compound & system & method & remark & standard Gibbs energy change at 25 °C [kJ/mol] \\
\hline
change from [ZrBr(OH)$_3$(H$_2$O)$_2$] (distorted octahedron, spin multiplicity 1) to [ZrBr(OH)$_3$(H$_2$O)] (trigonal bipyramid, spin multiplicity 1) in aqueous medium & balanced by liquid water & ωB97M-V/SMD//B3LYP-D4 with no outer waters & not checked against measurements & 27.6 \\
the aqueous conversion of [Fe(C6H5N3)(H2O)5]³⁺ (octahedral, sextet, ligand bound by 1 ring N, protonated at ring N) to [Fe(C6H5N3)(H2O)6]³⁺ (capped trigonal prismatic, sextet, ligand bound by 1 ring N, protonated at ring N) & balanced by liquid water; ligand, in any protonation state: benzotriazole & LC-ωPBE-D3(BJ)/SMD//B3LYP-D4 with no outer waters & not checked against measurements & 42.6 \\